{"compound": "NbNi2Al", "space_group": "No. 123", "method": "MACE-MPA-0 (machine-learned potential)", "formation energy from the elements [eV/atom]": -0.45}
{"compound": "Sc2Pd12BiSb", "space_group": "No. 139", "method": "r²SCAN", "formation energy from the elements [eV/atom]": -0.59}